Computed values

* CuCo$_3$Nb$_2$(110) in Ama2, no. 40, slab thickness = 8.5 Å: HSE06 (remark: doubtful: it includes the strain energy of another functional's geometry) specific surface energy 2.32 J m-2